Calculated properties

With r2SCAN+rVV10, we obtain for 1T-CrSe2 a states at the Fermi level per eV per atom of its element (Cr 3d) of 0.51 and a states at the Fermi level per eV per atom of its element (Se 4p) of 0.46. With r2SCAN+rVV10, we obtain for Y2CaTe3 (P-3m1, No. 164) a states at the Fermi level per eV per atom of its element (Ca 3d) of 0.19, a states at the Fermi level per eV per atom of its element (Y 4d) of 0.91, a states at the Fermi level per eV per atom of its element (Te 5s) of 0.003 and a states at the Fermi level per eV per atom of its element (Te 5p) of 0.046. With r2SCAN meta-GGA, we obtain for InAu4Sr3 (Immm, No. 71) a states at the Fermi level per eV per atom of its element (Sr 4d) of 0.49, a states at the Fermi level per eV per atom of its element (Au 5d) of 0.048, a states at the Fermi level per eV per atom of its element (In 5s) of 0.074 and a states at the Fermi level per eV per atom of its element (In 5p) of 0.67. With r2SCAN meta-GGA, we obtain for ZnNbTi4 (C2/m, No. 12) a states at the Fermi level per eV per atom of its element (Ti 3d) of 1.07, a states at the Fermi level per eV per atom of its element (Nb 4d) of 0.61 and a states at the Fermi level per eV per atom of its element (Zn 3d) of 0.018. Calculations on Mo3Sr2As3 (P-6m2, No. 187) with r2SCAN meta-GGA yield a states at the Fermi level per eV per atom of its element (Sr 4d) of 0.083, a states at the Fermi level per eV per atom of its element (Mo 4d) of 0.23, a states at the Fermi level per eV per atom of its element (As 4s) of 0.001 and a states at the Fermi level per eV per atom of its element (As 4p) of 0.031. Calculations on ZnAgLa (Imm2, No. 44) with r2SCAN meta-GGA yield a states at the Fermi level per eV per atom of its element (La 5d) of 1.03, a states at the Fermi level per eV per atom of its element (La 4f) of 0.13, a states at the Fermi level per eV per atom of its element (Ag 4d) of 0.041 and a states at the Fermi level per eV per atom of its element (Zn 3d) of 0.007. With r2SCAN meta-GGA, we obtain for Sn2Co2Sc2C (C2/m, No. 12) a states at the Fermi level per eV per atom of its element (Sc 3d) of 0.64, a states at the Fermi level per eV per atom of its element (Co 3d) of 0.98, a states at the Fermi level per eV per atom of its element (Sn 5s) of 0.029, a states at the Fermi level per eV per atom of its element (Sn 5p) of 0.28 and a states at the Fermi level per eV per atom of its element (C 2p) of 0.26. With r2SCAN meta-GGA, we obtain for Zr3Cu2 (I4/mmm) a states at the Fermi level per eV per atom of its element (Zr 4d) of 0.89 and a states at the Fermi level per eV per atom of its element (Cu 3d) of 0.072. With r2SCAN meta-GGA, we obtain for Ga3Zn4NiSr2 (P-4m2, No. 115) a states at the Fermi level per eV per atom of its element (Sr 4d) of 0.43, a states at the Fermi level per eV per atom of its element (Ni 3d) of 0.70, a states at the Fermi level per eV per atom of its element (Zn 3d) of 0.013, a states at the Fermi level per eV per atom of its element (Ga 4s) of 0.039 and a states at the Fermi level per eV per atom of its element (Ga 4p) of 0.55. With r2SCAN meta-GGA, we obtain for Ag2Mg6Ba (P4/mmm, No. 123) a states at the Fermi level per eV per atom of its element (Ba 5d) of 0.86 and a states at the Fermi level per eV per atom of its element (Ag 4d) of 0.032. Calculations on Ta3PtN (Cmcm) with r2SCAN meta-GGA yield a states at the Fermi level per eV per atom of its element (Ta 5d) of 0.69, a states at the Fermi level per eV per atom of its element (Pt 5d) of 0.36 and a states at the Fermi level per eV per atom of its element (N 2p) of 0.051. With r2SCAN+rVV10, we obtain for BiSn (C2/m, No. 12) a states at the Fermi level per eV per atom of its element (Sn 5s) of 0.080, a states at the Fermi level per eV per atom of its element (Sn 5p) of 0.37, a states at the Fermi level per eV per atom of its element (Bi 6s) of 0.041 and a states at the Fermi level per eV per atom of its element (Bi 6p) of 0.44. Calculations on Cu11Sr3 (Immm, No. 71) with r2SCAN meta-GGA yield a states at the Fermi level per eV per atom of its element (Sr 4d) of 0.44 and a states at the Fermi level per eV per atom of its element (Cu 3d) of 0.079. With r2SCAN meta-GGA, we obtain for NiZrAs2 (P4/nmm, No. 129) a states at the Fermi level per eV per atom of its element (Zr 4d) of 0.33, a states at the Fermi level per eV per atom of its element (Ni 3d) of 0.41, a states at the Fermi level per eV per atom of its element (As 4s) of 0.028 and a states at the Fermi level per eV per atom of its element (As 4p) of 0.20. Calculations on Ru2DySiC (Cmcm, No. 63) with r2SCAN meta-GGA yield a states at the Fermi level per eV per atom of its element (Dy 5d) of 0.40, a states at the Fermi level per eV per atom of its element (Ru 4d) of 0.68, a states at the Fermi level per eV per atom of its element (Si 3p) of 0.17 and a states at the Fermi level per eV per atom of its element (C 2p) of 0.14. Calculations on In3Cu2PdMg3 (P-62m, No. 189) with r2SCAN meta-GGA yield a states at the Fermi level per eV per atom of its element (Pd 4d) of 0.14, a states at the Fermi level per eV per atom of its element (Cu 3d) of 0.095, a states at the Fermi level per eV per atom of its element (In 5s) of 0.13 and a states at the Fermi level per eV per atom of its element (In 5p) of 0.43. With r2SCAN meta-GGA, we obtain for In2Pd4YBa (P-6m2, No. 187) a states at the Fermi level per eV per atom of its element (Ba 5d) of 0.53, a states at the Fermi level per eV per atom of its element (Y 4d) of 0.62, a states at the Fermi level per eV per atom of its element (Pd 4d) of 0.17, a states at the Fermi level per eV per atom of its element (In 5s) of 0.050 and a states at the Fermi level per eV per atom of its element (In 5p) of 0.66. With r2SCAN meta-GGA, we obtain for Ga2InPd8 (C2/m, No. 12) a states at the Fermi level per eV per atom of its element (Pd 4d) of 0.27, a states at the Fermi level per eV per atom of its element (In 5s) of 0.077, a states at the Fermi level per eV per atom of its element (In 5p) of 0.34, a states at the Fermi level per eV per atom of its element (Ga 4s) of 0.097 and a states at the Fermi level per eV per atom of its element (Ga 4p) of 0.32. Calculations on Zn5RuY6 (Cmmm, No. 65) with r2SCAN meta-GGA yield a states at the Fermi level per eV per atom of its element (Y 4d) of 0.78, a states at the Fermi level per eV per atom of its element (Ru 4d) of 0.25 and a states at the Fermi level per eV per atom of its element (Zn 3d) of 0.013. Calculations on ZnCoMgLa2 (P4/mmm, No. 123) with r2SCAN meta-GGA yield a states at the Fermi level per eV per atom of its element (La 5d) of 1.16, a states at the Fermi level per eV per atom of its element (La 4f) of 0.11, a states at the Fermi level per eV per atom of its element (Co 3d) of 0.52 and a states at the Fermi level per eV per atom of its element (Zn 3d) of 0.010. Calculations on AlGa2PdSc4 (R-3m, No. 166) with r2SCAN meta-GGA yield a states at the Fermi level per eV per atom of its element (Sc 3d) of 0.68, a states at the Fermi level per eV per atom of its element (Pd 4d) of 0.31, a states at the Fermi level per eV per atom of its element (Ga 4s) of 0.031, a states at the Fermi level per eV per atom of its element (Ga 4p) of 0.19 and a states at the Fermi level per eV per atom of its element (Al 3p) of 0.29. With r2SCAN meta-GGA, we obtain for Ir6WMg5 (Immm, No. 71) a states at the Fermi level per eV per atom of its element (W 5d) of 0.34 and a states at the Fermi level per eV per atom of its element (Ir 5d) of 0.33. Calculations on Li4RhH4 (I4/m) with r2SCAN meta-GGA yield a states at the Fermi level per eV per atom of its element (Rh 4d) of 0.34 and a states at the Fermi level per eV per atom of its element (H 1s) of 0.047. Calculations on V5Si3 (I4/mcm, No. 140) with r2SCAN meta-GGA yield a states at the Fermi level per eV per atom of its element (V 3d) of 0.76 and a states at the Fermi level per eV per atom of its element (Si 3p) of 0.056. With r2SCAN meta-GGA, we obtain for AlRh4MgSc2 (P4/mmm, No. 123) a states at the Fermi level per eV per atom of its element (Sc 3d) of 0.31, a states at the Fermi level per eV per atom of its element (Rh 4d) of 0.20 and a states at the Fermi level per eV per atom of its element (Al 3p) of 0.32. With r2SCAN meta-GGA, we obtain for Cu4PtHf (F-43m, No. 216) a states at the Fermi level per eV per atom of its element (Hf 5d) of 0.43, a states at the Fermi level per eV per atom of its element (Pt 5d) of 0.11 and a states at the Fermi level per eV per atom of its element (Cu 3d) of 0.12. Calculations on TiV2C2 (R-3m) with r2SCAN meta-GGA yield a states at the Fermi level per eV per atom of its element (Ti 3d) of 0.31, a states at the Fermi level per eV per atom of its element (V 3d) of 0.52 and a states at the Fermi level per eV per atom of its element (C 2p) of 0.042. Calculations on Hf2NiAs (P21/m) with r2SCAN meta-GGA yield a states at the Fermi level per eV per atom of its element (Hf 5d) of 0.70, a states at the Fermi level per eV per atom of its element (Ni 3d) of 0.48, a states at the Fermi level per eV per atom of its element (As 4s) of 0.009 and a states at the Fermi level per eV per atom of its element (As 4p) of 0.071. Calculations on Mn6CaGe6 (Immm, No. 71) with r2SCAN meta-GGA yield a states at the Fermi level per eV per atom of its element (Ca 3d) of 0.26, a states at the Fermi level per eV per atom of its element (Mn 3d) of 0.54, a states at the Fermi level per eV per atom of its element (Ge 4s) of 0.028 and a states at the Fermi level per eV per atom of its element (Ge 4p) of 0.22. With r2SCAN meta-GGA, we obtain for Ni2TiP2 (P-3m1, No. 164) a states at the Fermi level per eV per atom of its element (Ti 3d) of 0.82, a states at the Fermi level per eV per atom of its element (Ni 3d) of 0.58 and a states at the Fermi level per eV per atom of its element (P 3p) of 0.29. With r2SCAN meta-GGA, we obtain for Mg2FeGa3 (Cmcm) a states at the Fermi level per eV per atom of its element (Fe 3d) of 0.63, a states at the Fermi level per eV per atom of its element (Ga 4s) of 0.055 and a states at the Fermi level per eV per atom of its element (Ga 4p) of 0.22. With r2SCAN+rVV10, we obtain for BiCdSb (C2/m, No. 12) a states at the Fermi level per eV per atom of its element (Cd 4d) of 0.007, a states at the Fermi level per eV per atom of its element (Bi 6s) of 0.022, a states at the Fermi level per eV per atom of its element (Bi 6p) of 0.50, a states at the Fermi level per eV per atom of its element (Sb 5s) of 0.042 and a states at the Fermi level per eV per atom of its element (Sb 5p) of 0.39.